Computed values

Within r²SCAN+U, trigonal Sr3Mn2ZrO9 [P-3m1, No. 164] is found to have a field gradient Vzz (Mn) of 0.056 ×10²¹ V/m², a field gradient's asymmetry (Mn) of 0.00, a quadrupole coupling size (Mn) of 0.445 MHz, a highest NQR line (Mn) of 0.133 MHz, a field gradient Vzz (Zr) of -1.49 ×10²¹ V/m² and a field gradient's asymmetry (Zr) of 0.00. triclinic C17H15BrO2S [P-1, No. 2] was studied in r²SCAN+rVV10, where its nearest neighbours (C–H) equals 1.08 Å, its nearest neighbours (C–O) equals 1.36 Å, its nearest neighbours (C–C) equals 1.38 Å, its nearest neighbours (O–S) equals 1.49 Å and its nearest neighbours (C–Br) equals 1.91 Å. La2Rh3Ir3B4 [P2/m] was studied in r2SCAN, where its reflectance (450 nm) equals 44 %, its reflectance (550 nm) equals 50 %, its reflectance (633 nm) equals 56 % and its reflectance (650 nm) equals 57 %. hexagonal TiAuIn [P63/mmc, No. 194] was studied in r2SCAN, where its log moment slope with log volume equals 0.95 and its hydrostatic bulk modulus equals 112 GPa. Within r²SCAN shifted to the HSE06 gap, Li8TaNb7O24 [R3] is found to have an onset of direct absorption at 1 per μm of 5.11 eV, a theoretical onset above band gap of 0.07 eV, an onset of direct absorption at 10 per μm of 5.32 eV, a direct absorption at 589 nm of 0.00 per μm and an efficiency of an ideal solar cell 0.5 μm thick by direct absorption of 0.0 %. tetragonal Mg3RhCu2 [P4/mmm, No. 123] was studied in r2SCAN, where its mean Bader charge (Mg) equals 1.56 e, its mean Bader charge (Rh) equals -1.91 e and its mean Bader charge (Cu) equals -1.39 e. Within r2SCAN, cubic MgNi2Ga [Fm-3m, No. 225] is found to have a reflectance (450 nm) of 30 %, a reflectance (550 nm) of 49 %, a reflectance (633 nm) of 53 % and a reflectance (650 nm) of 54 %. rhombohedral Na3Cr3TiSe8 [R-3m, No. 166] was studied in r2SCAN, where its other spins edge below the valence band top equals 0.07 eV and its other spins edge above the conduction band bottom equals 0.15 eV. Within r2SCAN, tetragonal Sc4SiSe3 [I4/mmm, No. 139] is found to have an electrons per atom (filled shells, Sc 3d) of 1.9, a band centre from the Fermi level (filled shells, Sc 3d) of -3.14 eV, an electrons per atom (filled shells, Si 3p) of 3.4, a band centre from the Fermi level (filled shells, Si 3p) of -2.27 eV, an electrons per atom (filled shells, Se 4p) of 4.7 and a band centre from the Fermi level (filled shells, Se 4p) of -4.97 eV. cubic Mg2NiCu [Fm-3m, No. 225] was studied in r2SCAN, where its elastic constant (C11) equals 110 GPa, its elastic constant (C12) equals 76.2 GPa and its elastic constant (C44) equals 72.5 GPa. orthorhombic ThCoGe [Cmcm, No. 63] was studied in r2SCAN, where its states at the Fermi level per eV per atom of its element (Th 6d) equals 0.43, its states at the Fermi level per eV per atom of its element (Th 5f) equals 0.19, its states at the Fermi level per eV per atom of its element (Co 3d) equals 0.84, its states at the Fermi level per eV per atom of its element (Ge 4s) equals 0.013 and its states at the Fermi level per eV per atom of its element (Ge 4p) equals 0.29. Within r²SCAN+U, orthorhombic CaNiOs2O8 [Cmmm, No. 65] is found to have a volume of 11.6 Å³/atom. orthorhombic CaMg3Ni [Cmmm, No. 65] was studied in r2SCAN, where its field gradient Vzz (Ca) equals -1.47 ×10²¹ V/m², its field gradient's asymmetry (Ca) equals 0.36, its quadrupole coupling size (Ca) equals 1.45 MHz, its highest NQR line (Ca) equals 0.307 MHz, its field gradient Vzz (Ni) equals -2.29 ×10²¹ V/m² and its field gradient's asymmetry (Ni) equals 0.18. Within r2SCAN, CaBe2Ge2-type GdIr2Si2 is found to have an electrons per atom (filled shells, Gd 5d) of 2.2, a band centre from the Fermi level (filled shells, Gd 5d) of -3.05 eV, an electrons per atom (filled shells, Gd 4f) of 7.1, a band centre from the Fermi level (filled shells, Gd 4f) of -5.06 eV, an electrons per atom (filled shells, Ir 5d) of 8.1 and a band centre from the Fermi level (filled shells, Ir 5d) of -3.46 eV. Within r2SCAN, Ba2In6Sn3 [P-62m] is found to have a wavelength (dip in reflectance) of 630 nm and a reflectance (dip in reflectance) of 61 %. Within r²SCAN+rVV10 shifted to the HSE06 gap, cubic Rb2KLuBr6 [Fm-3m, No. 225] is found to have an onset of direct absorption at 10 per μm of 5.96 eV, a direct absorption at 589 nm of 0.00 per μm and an efficiency of an ideal solar cell 0.5 μm thick by direct absorption of 0.0 %. Within r²SCAN+rVV10 shifted to the HSE06 gap, MgPtF6 [C2/m] is found to have an onset of direct absorption at 1 per μm of 4.88 eV, a theoretical onset above band gap of 0.27 eV, an onset of direct absorption at 10 per μm of 7.03 eV, a direct absorption at 589 nm of 0.00 per μm and an efficiency of an ideal solar cell 0.5 μm thick by direct absorption of 0.0 %. Within r2SCAN, tetragonal Sc4Ag3Zn [P4/mmm, No. 123] is found to have a permittivity at 633 nm (ε1) of -2.3 and a permittivity at 633 nm (ε2) of 8.2. hexagonal Ca3Au2Pb3 [P-62m, No. 189] was studied in r2SCAN, where its mean Bader charge (Ca) equals 1.39 e, its mean Bader charge (Au) equals -1.28 e and its mean Bader charge (Pb) equals -0.54 e. TaNbCS2 [P3m1] was studied in r²SCAN+rVV10, where its plasma frequency equals 4.00 eV, its rms Fermi velocity equals 5.97 ×10⁵ m/s, its resistivity times mean free path equals 19.7 ×10⁻¹⁶ Ω m², its lowest plasma frequency equals 1.08 eV, its highest plasma frequency equals 4.83 eV and its resistivity times mean free path along best axis equals 13.5 ×10⁻¹⁶ Ω m². Within r2SCAN, hexagonal Zr6TiAs2 [P-62m, No. 189] is found to have an electrons per atom (filled shells, As 4p) of 3.8 and a band centre from the Fermi level (filled shells, As 4p) of -3.87 eV. cubic Mn4GaSe8 [F-43m, No. 216] was studied in r2SCAN, where its formation energy equals -0.72 eV/atom. PbWO4-III [P21/c] was studied in r2SCAN, where its electrons per atom (filled shells, Pb 6s) equals 1.9, its band centre from the valence band top (filled shells, Pb 6s) equals -5.21 eV, its electrons per atom (filled shells, Pb 6p) equals 0.8, its band centre from the valence band top (filled shells, Pb 6p) equals -3.32 eV, its electrons per atom (filled shells, W 5d) equals 3.1 and its band centre from the valence band top (filled shells, W 5d) equals -4.25 eV. Within HSE06, AgTiSnS4 [Imma] is found to have a theoretical band gap of 0.87 eV. monoclinic Y6C3Te [P21/m, No. 11] was studied in r2SCAN, where its elastic constant (C44) equals 39.5 GPa, its elastic constant (C55) equals 38.4 GPa, its elastic constant (C66) equals 37.8 GPa, its elastic constant (C15) equals 0.3 GPa, its elastic constant (C25) equals 0.2 GPa and its elastic constant (C35) equals -2.6 GPa. Within r2SCAN, tetragonal Ta2Nb5Ir [I4/mmm, No. 139] is found to have an elastic constant (C11) of 312 GPa, an elastic constant (C12) of 175 GPa, an elastic constant (C13) of 151 GPa, an elastic constant (C33) of 313 GPa, an elastic constant (C44) of 74.0 GPa and an elastic constant (C66) of 98.9 GPa. Cr4Co8Al3Ge [R-3m] was studied in r2SCAN, where its electrons per atom (filled shells, Cr 3d) equals 5.2, its band centre from the Fermi level (filled shells, Cr 3d) equals -1.96 eV, its electrons per atom (filled shells, Co 3d) equals 7.9, its band centre from the Fermi level (filled shells, Co 3d) equals -1.94 eV, its electrons per atom (filled shells, Al 3p) equals 2.5 and its band centre from the Fermi level (filled shells, Al 3p) equals -3.57 eV. Within r2SCAN, cubic PuPt4Au [F-43m, No. 216] is found to have a states at the Fermi level per eV per atom of its element (Pu 6d) of 0.14, a states at the Fermi level per eV per atom of its element (Pu 5f) of 2.94, a states at the Fermi level per eV per atom of its element (Pt 5d) of 0.30 and a states at the Fermi level per eV per atom of its element (Au 5d) of 0.078. orthorhombic Hf2Ru3Ir3 [Pmmm, No. 47] was studied in r2SCAN, where its mean Bader basin volume (Hf) equals 11.2 Å³, its mean Bader basin volume (Ru) equals 15.4 Å³ and its mean Bader basin volume (Ir) equals 17.7 Å³. rhombohedral KIBrF [R3m, No. 160] was studied in HSE06, where its theoretical band gap equals 2.63 eV. Within r2SCAN, cubic BaCuSi [P213, No. 198] is found to have a permittivity at 633 nm (ε1) of 8.6 and a permittivity at 633 nm (ε2) of 16. TaNbAu [P21/m] was studied in r2SCAN, where its plasma frequency equals 3.82 eV, its rms Fermi velocity equals 3.87 ×10⁵ m/s, its resistivity times mean free path equals 14.1 ×10⁻¹⁶ Ω m², its lowest plasma frequency equals 2.96 eV, its highest plasma frequency equals 4.61 eV and its resistivity times mean free path along best axis equals 9.90 ×10⁻¹⁶ Ω m².